crystal & symmetry & system & lab value & functional & remark & result \\
\hline
OH-terminated amorphous Al2O3 (7.2 OH nm⁻²) & - & reaction O-[C6H15Si]* + MoCl5 → O-MoCl4* + [C6H15Si]Cl at a full inhibitor layer of butyl(dimethylamino)dimethylsilane (bound by SiMe2(nBu)(NMe2) + H* → SiC6H15* + C2H7N; 2.7 per nm²), 1.11 nm² cell & - & rev-vdW-DF2//r2SCAN+rVV10 & not checked against measurements; one patch of a glass that a learned potential made; the slab has a lower form & reaction energy with the products still adsorbed, referenced to the separated reactants 0.05 eV \\
α-quartz SiO2 & P3221 & - & formation enthalpy -910.6 kJ/mol (low-quartz, 298 K) & RPBE//rev-vdW-DF2 & not checked against measurements & E_f -2.61 eV/atom \\
P63mc phase of GaN incorporating 1.2×10²¹ Sn atoms per cm³ in place of 2.78% of its Ga atoms & - & periodic array of neutral dopants, at the undoped r2SCAN lattice, no spin-orbit coupling & - & TASK on r2SCAN geometries & the same calculation in HSE06 missed its lab check & Fermi level position above the VBM 4.024 eV; upward shift of the absorption onset energy 1.229 eV; m*e,opt 0.494 m_0; unscreened Drude plasma energy 1.85 eV \\
unmodified cobalt (0001) & - & ordered monolayer of the thiol C12H23F3S (R-SH → RS* + ½ H2, R = 12,12,12-trifluorododecyl), 4.76 molecules per nm², 1 per cell & - & BEEF-vdW on rev-vdW-DF2 geometries & not checked against measurements; uncertain by about 0.2 μB & coating-induced spin moment change of the ferromagnetic slab -0.5 μB per molecule \\
L12 Ni3Si & - & averaged over orientations, single crystal with fully diffuse surfaces & - & PBEsol + a Boltzmann size-effect model & not checked against measurements; its bulk resistivity comes from a calculation that missed its lab check & thin-film resistivity at 295 K and 5 nm thickness 64.3 micro-ohm cm; thin-film resistivity at 295 K and 10 nm thickness 50.1 micro-ohm cm; thin-film resistivity at 295 K and 20 nm thickness 42.5 micro-ohm cm; thin-film resistivity at 295 K and 50 nm thickness 37.7 micro-ohm cm \\
reaction in which H2O2 oxidizes the Si-Si bond of the silicon model cluster Si(SiH3)2F-SiH3 in water & - & 3 further explicit waters, etchant at 1 mol/L, multistep oxidation & - & PBE0-D3(BJ)/SMD//B3LYP-D4 & this method missed its lab check & Gibbs energy change ΔG for forming the prereaction complex from the separated reactants at 25 °C 31.5 kJ mol⁻¹; G(adduct intermediate) − G(separated reactants) at 25 °C 50.3 kJ mol⁻¹; Gibbs free energy of TS2 (Si–O formation, Si–Si and O–O cleavage, H transfer) relative to the separated reactants at 25 °C 64.4 kJ mol⁻¹; ΔG of the product complex vs. separated reactants (25 °C) -468.9 kJ mol⁻¹ \\
gaseous Mo(CO)2(NH3) & - & name: amminedicarbonylmolybdenum & - & CCSD(T)//ωB97X-D3(BJ) & not checked against measurements & vertical detachment energy (VDE) of the anion 0.81 eV \\
hydroxylated monoclinic HfO2(-111), with 2.3 terminal OH and 2.3 bridging OH per nm² & - & reaction O-H* + AlMe2(OiPr) → O-AlMe(OiPr)* + CH4 (first ligand exchange), 1.31 nm² cell & - & RPBE//r2SCAN+rVV10 & r2SCAN+rVV10 missed its lab check on barriers & intrinsic activation energy (adsorbed state to transition state) 0.55 eV; energy of the activated complex with the isolated reactants taken as zero -0.36 eV; backward activation energy from the adsorbed product complex 2.04 eV \\
wurtzite AlN with Mg on 16.7% of the cation sites and Zr on 16.7% of the cation sites & - & (0001) film at -3% biaxial strain, one quasi-random Al32Mg8Zr8N48 cell & - & r2SCAN+rVV10 & - & volumetric mass density 3.833 g/cm^3; effective polar optical phonon frequency in the plane normal to c 617 cm^-1; effective polar phonon frequency (∥ c) 532 cm^-1 \\
amorphous Ga-Zn oxide (Ga:Zn = 1:5) & - & Zn atom (with a share of the trapped electrons; neighbours O at 1.88 and 2.07 Å; nearest metal Zn at 2.54 Å; 4.51 Å from the defect) at interstitial H (charge -1; as a hydroxyl; nearest metals Zn at 2.4 Å, Zn at 2.4 Å, Zn at 2.6 Å, Zn at 2.6 Å and Zn at 3.3 Å) & - & LAK on r2SCAN geometries & such values missed their lab check; a learned potential made the glass; it may ionize in a larger cell; metals trap two of the electrons, and in HSE06 such forms are almost never as stable as charge +1; includes a lasting rearrangement of the glass; the sign means little, as η is near 1 & ⁶⁷Zn quadrupole coupling constant (C_Q) 39.6 MHz; ηQ 0.88 \\
amorphous InGaZnO_x (In/Ga/Zn molar ratio 4/1/1) & - & O atom (neighbours In at 2.13 Å (which has 5 O), In at 2.17 Å (6 O), In at 2.19 Å (5 O), In at 2.19 Å (6 O); 2.37 Å from the defect) at an O vacancy holding one H (charge +1; as H on metal; the missing O was bonded to 4 In; nearest metals In at 2.0 Å, In at 2.3 Å, In at 2.6 Å, In at 2.6 Å and In at 3.5 Å) & - & r2SCAN & such values missed their lab check; a learned potential made the glass & ¹⁷O NMR quadrupolar coupling parameter C_Q 1.74 MHz; ηQ 0.49 \\
ZrO2 & P42/nmc & interstitial Cr, with the pure elements as reservoirs & - & rev-vdW-DF2 with HSE06 band edges & a lower state may be missing; not checked against measurements & ΔHf (EF = E_VBM + Eg/2) 1.06 eV; energetically most favorable charge state, Fermi level halfway between VBM and CBM 3 e \\
non-crystalline Si3N4 with 4.3 surface NH2 and 4.3 surface NH per square nanometer & - & reaction N-H* + Mo(NtBu)2(NMe2)2 → N-Mo(NtBu)(NHtBu)(NMe2)2* (Mo(NtBu)2(NMe2)2 = bis(tert-butylimido)bis(dimethylamido)molybdenum), 2.33 nm² cell & - & r2SCAN+rVV10 & one patch of a glass that a learned potential made; the slab has a lower form & dTS(H–N) of the bond formed in the reaction 1.16 Å; dTS(Mo–N) of the bond formed in the reaction 2.84 Å; N–H separation at the saddle point for the bond that breaks 1.50 Å; lower bound on the imaginary frequency of the transition state 689 cm^-1 \\
the reaction CH3CC* → CH2CC* + H* on Al-terminated Al3Ta(110) & - & - & - & optB88-vdW//rev-vdW-DF2 & not checked against measurements & ΔrE for separately adsorbed species 0.54 eV \\
dissociative electron capture by gaseous ZnCl2(PH3) to give ZnCl(PH3) + Cl⁻ & - & - & - & PBE0-D3(BJ)//ωB97X-D3(BJ) & not checked against measurements & thermochemical reaction threshold ΔE(0 K) 0.96 eV \\
(10-10)-cut slab of B4 (wurtzite, P63mc) ZnO with 6 cationic layers and vacuum on both sides & - & 2×1 cell, with 1 × (O added as a peroxide) on each face per 34 Å² cell & - & one-shot HSE06 on r2SCAN+rVV10 orbitals and geometries & not checked against measurements & surface energy per unit area (mean of both faces, relative to the crystal and free O2 at 0 K) 1.53 J/m²; formation energy from bulk wurtzite (P63mc) and free O2 molecules at 0 K 267.0 meV per cation; energy to add oxygen from O2 to the adsorbate-free film as peroxide, per added atom (negative if downhill) 1.089 eV; ionization energy shift with respect to the bare film (referenced to the bulk band edge, average of both faces) 0.95 eV \\
O loss from MoO((CH3)3CN)* on the Mo(321) facet giving Mo((CH3)3CN)* + O* & - & - & - & harmonic transition-state theory on RPBE//rev-vdW-DF2 & - & log10(kf/s⁻¹) at 200 °C 6.7; log10(kf/s⁻¹) at 300 °C 7.8; log10(kf/s⁻¹) at 400 °C 8.6; log10(k_rev/s⁻¹) at 300 °C, per site at unit coverages 5.8 \\
H-containing amorphous SiBCN (8 at.% H, simulated as Si28B24N54C8H10) & - & reaction Si-N + H2O → Si-OH + H-N of one molecule with one Si-N bond, at one 1.74 Å bond picked as typical, with the attacked Si bonded to 4 N, and the leaving N to 1 B and 2 Si at angles of 116° and 121° to the bond & - & r2SCAN+rVV10 & this method missed its lab check on reaction energies; the glass is a bond-switching model; other bonds change too; this glass's gap and easiest reactions may be those of defects; the attacked bond doesn't fully break & ΔE_rxn (vs. free molecule + empty glass, negative = favourable) 0.66 eV \\
wurtzite GaN containing 8.33 at.% lutetium relative to total cations & - & (0001) film at -2% biaxial strain, one quasi-random Ga44Lu4N48 cell, uniform polarization reversal through the layered hexagonal structure & - & PBEsol & not checked against measurements & polarisation switching barrier 579.8 meV per formula unit; energy offset of the reversed-polarization state from the starting state, without dopant migration 0.0 meV per formula unit; Psp (half the switching charge along c) 137.1 μC/cm² \\
NiSi & Pnma & MnP-type structure, axes b < a < c, in compression along [001], other stresses relaxed & - & RPBE & not checked against measurements; the structure may change to another form before the highest stress; the functionals may not fail in the same way; not well converged with the k-mesh, so an early peak may not be real; the crystal gives way abruptly & compressive σ_ideal (Cauchy stress, first peak) 26.6 GPa; compressive strain (L0 − L)/L0 at the stress peak 26 % \\
the gas-phase dissociative electron attachment e⁻ + Zr(MeCp)2(OMe) → Zr(MeCp)2 + OCH3⁻ & - & - & - & B2GP-PLYP-D3(BJ)//ωB97X-D3(BJ) & not checked against measurements & thermochemical reaction threshold ΔE(0 K) 3.43 eV \\
N_O in amorphous In-Ga-Zn-O (In:Ga:Zn = 2:1:3) & - & charge 0, with N bonded to In at 2.10 Å, In at 2.23 Å, In at 2.27 Å, Zn at 2.34 Å & - & r2SCAN & a learned potential made the glass & Bader partial charge on that nitrogen -1.18 e \\
gas-phase oxidative addition of H2O to PtCl2(CO) to form PtH(OH)Cl2(CO) & - & - & - & r2SCAN-D4//ωB97X-D3(BJ) & the same calculation in ωB97M-V missed its lab check on transition metals' reaction enthalpies & enthalpy change of the reaction at 298 K 28.6 kJ mol⁻¹ \\
gaseous TeH(SiMe3) & - & name: hydrido(trimethylsilyl)tellurium & - & ωB97X-D3(BJ) & - & zero-point energy 3.238 eV \\